When the aqueous cleavage of the Si-B bond of SiH2(OH)-BH3⁻ (a cluster model of boron-doped silicon) by F⁻ with NH4⁺ (3 further explicit waters, etchant at 1 mol/L, its parts already together, direct path with no adduct) is calculated with LC-ωPBE-D3(BJ)/SMD//B3LYP-D4 (remark: this method missed its lab check), the Δ‡G at 25 °C (greatest increase from the reactants or any preceding local minimum) is 126.2 kJ mol⁻¹ and the log10(k_Eyring/s⁻¹) per bond at 25 °C with 1 mol/L pre-associated etchant is -9.3.
We ran r²SCAN-D4/SMD//B3LYP-D4 on the aqueous cleavage of the Si-C bond of Si(OH)F2-CH2SiH3 (a cluster model of SiC or SiCO) by water (helped by ethylenediamine) (3 further explicit waters, etchant at 1 mol/L, associative path) (remark: this method missed its lab check) and found that its Δ‡G at 25 °C (greatest increase from the reactants or any preceding local minimum) is 121.5 kJ mol⁻¹ and its log10 of the per-bond transition state theory rate in s⁻¹ at 25 °C in 1 M etchant is -8.5.
When Si-N bond breaking by H2F3⁻(aq) in SiCN modeled as a Si(CH3)2(NH2)-NHSiH3 cluster (3 additional explicit H₂O, etchant at 1 mol L⁻¹, associative reaction path) is calculated with LC-ωPBE-D3(BJ)/SMD//B3LYP-D4 (remark: this method missed its lab check; probably overstates the barrier, as another protonated group would leave first; ωB97M-V's Si-N barriers are far below those from measured etch rates), the Δ‡G at 25 °C (greatest increase from the reactants or any preceding local minimum) is 41.3 kJ mol⁻¹ and the log10 of the per-bond transition state theory rate in s⁻¹ at 25 °C in 1 M etchant is 5.6.
When the Ge-O bond-breaking step in wet etching of GeO2 (modeled by the Ge(OH)3-OGe(OH)3 cluster) by liquid water (extra explicit H2O: 6, medium: pure water, mechanism: associative) is calculated with LC-ωPBE-D3(BJ)/SMD//B3LYP-D4 (remark: this method missed its lab check), the Δ‡G at 25 °C (greatest increase from the reactants or any preceding local minimum) is 40.9 kJ mol⁻¹ and the log10 of the Eyring rate constant per bond (s⁻¹) in pure water at 25 °C is 5.6.
We ran LC-ωPBE-D3(BJ)/SMD//B3LYP-D4 on the aqueous cleavage of the Si-N bond of Si(NHSiH3)(OH)2-NHSiH3 (a cluster model of silicon nitride) by HO2⁻ (keeping its O-O bond) (3 further explicit waters, etchant at 1 mol/L, associative path) (remark: this method missed its lab check; ωB97M-V's Si-N barriers are far below those from measured etch rates) and found that its Δ‡G at 25 °C (greatest increase from the reactants or any preceding local minimum) is 59.2 kJ mol⁻¹ and its log10 of the per-bond transition state theory rate in s⁻¹ at 25 °C in 1 M etchant is 2.4.
When HF(aq) with H3O⁺(aq) cleaving the Si-Si bond of SiHF-Si on an edge of a ten-atom silicon cluster capped with H modelling a (100) surface (associative mechanism, 3 additional explicit waters, preformed etchant complex at 1 mol/L) is calculated with PBE0-D3(BJ)/SMD//B3LYP-D4 (remark: this method missed its lab check; B3LYP-D4 and ωB97M-V disagree, so the saddle may be misplaced), the Δ‡G at 25 °C (greatest increase from the reactants or any preceding local minimum) is 108.7 kJ mol⁻¹ and the log10(k_Eyring/s⁻¹) per bond at 25 °C with 1 mol/L pre-associated etchant is -6.2.
We ran ωB97M-V/SMD//B3LYP-D4 on the aqueous cleavage of the Zn-O bond of Zn(OH)(H2O)2-OZn(OH)(H2O)2 (a cluster model of an oxide of In, Ga, Zn or Sn, such as IGZO or ITO) by two HF (with 3 extra waters treated explicitly, 1 mol L⁻¹ preassembled etchant, metal first coordinates the incoming group) (remark: this method missed its lab check; the metal has fewer neighbors than in many solids, so may react far more easily than its film; the metal may hold too few waters; ωB97M-V's barriers on metals are below measured ones; forms with a further bridge, which can be much lower, were left out) and found that its Δ‡G at 25 °C (greatest increase from the reactants or any preceding local minimum) is 37.3 kJ mol⁻¹ and its log10(k_Eyring/s⁻¹) per bond at 25 °C with 1 mol/L pre-associated etchant is 6.3.
When the aqueous oxidation of the Si-Si bond of SiHF2-SiH3 (a cluster model of silicon) by H2O2 with F⁻ (3 further explicit waters, etchant at 1 mol/L, its parts already together, multistep oxidation) is calculated with LC-ωPBE-D3(BJ)/SMD//B3LYP-D4 (remark: this method missed its lab check), the Δ‡G at 25 °C (greatest increase from the reactants or any preceding local minimum, counting those off the path) is 77.3 kJ mol⁻¹ and the log10(k_Eyring/s⁻¹) per bond at 25 °C with 1 mol/L pre-associated etchant is -0.7.